DFT results

Within RPBE + harmonic transition-state theory on rescaled rev-vdW-DF2 geometries and vibrations, C ingress at the Si-terminated (111) face of NiSi₂ (2.0 C atoms/nm², from its most stable site on the surface to that up to 2.58 Å deep) (remark: not checked against measurements) is found to have a log10 of the rate coefficient in 1/s at 200 °C of 4.3, a log10 of the rate coefficient in 1/s at 300 °C of 5.8 and a log10 of the rate coefficient in 1/s at 400 °C of 6.9.

Within BEEF-vdW + harmonic transition-state theory on rescaled rev-vdW-DF2 geometries and vibrations, inward migration of nitrogen at the Ni/Si-terminated (111) surface of NiSi (axes b < a < c, the most weakly bound atom of an adsorbed layer of 10.4 N atoms/nm² (8 per cell), with the others left on the surface, from its most stable site up to 2.15 Å deep to that 2.15 to 4.3 Å deep) (remark: not checked against measurements; a whole plane shifted sideways, so it may depend on the slab's size; metastable, as a structure with a displaced host atom lies lower) is found to have a log10 of the rate coefficient in 1/s at 200 °C of -6.7, a log10 of the rate coefficient in 1/s at 300 °C of -3.3 and a log10 of the rate coefficient in 1/s at 400 °C of -0.8.

Within transition-state theory on PBE0-D3(BJ) with Lindemann falloff, the gas-phase reaction AlHCl2 → AlCl + HCl (remark: the same calculation in ωB97M-V missed its lab check on main-group rates) is found to have a log10 of the rate constant in s⁻¹ at 300 °C in 100 Pa of N₂ of -12.7.

Within transition-state theory on r2SCAN+rVV10, the reaction Si-O + H2S → Si-SH + H-O of one molecule with one Si-O bond in organosilicate glass (SiCOH) with two methyl groups to three Si (modelled as Si27C18O45H54) (at one 1.64 Å bond picked for a low product, with the attacked Si bonded to 3 O and 1 C, and the leaving O to 2 Si at an angle of 134° to the bond) (remark: not checked against measurements; the glass is a bond-switching model; may be several orders of magnitude too high; rough, as the saddle's unstable mode wasn't resolved; no tunnelling or back reaction) is found to have an intrinsic rate constant at 25 °C with the molecule in place at the bond (log10 of the value in s⁻¹) of -22.7.